rutile SnO2 (P42/mnm) by r2SCAN → total energy with respect to the Fd-3m structure -269.8 meV per atom